First-principles data

PtAl2 (space group Fm-3m), fluorite-type structure, under a constant hydrostatic tension of 2 GPa, in tension along [111], other stresses relaxed, stress and strain counted from the hydrostatic state
functional: r2SCAN meta-GGA
remark: past the first instability in r2SCAN
volume strain εV in tension at ε = 17.5%: 4.3 %
volume strain εV in tension at ε = 20%: 4.9 %
volume strain εV in tension at ε = 22.5%: 5.5 %
volume strain εV in tension at ε = 25%: 6.6 %
volume strain εV in tension at ε = 27.5%: 7.9 %
volume strain εV in tension at ε = 30%: 9.5 %

wolfram (space group No. 229), ordered substitutional alloy with Ge occupying 1/16 of the W sites, charge-neutral W₁₅Ge cell with Pm-3m symmetry, uniaxial tensile loading along [100], all other stress components relaxed to zero
functional: r2SCAN meta-GGA
volume strain εV in tension at ε = 15%: 4.2 %
volume strain εV in tension at ε = 16.2%: 4.3 %
volume strain εV in tension at ε = 17.5%: 4.3 %

molybdenum (space group No. 229), ordered substitutional alloy with Pt occupying 1/16 of the Mo sites, charge-neutral Mo₁₅Pt cell with Pm-3m symmetry, uniaxial tensile loading along [100], all other stress components relaxed to zero
functional: r2SCAN meta-GGA
volume strain εV in tension at ε = 1%: 0.4 %
volume strain εV in tension at ε = 2.5%: 1.0 %
volume strain εV in tension at ε = 5%: 2.0 %
volume strain εV in tension at ε = 7.5%: 2.9 %
volume strain εV in tension at ε = 10%: 3.6 %
volume strain εV in tension at ε = 11.2%: 3.8 %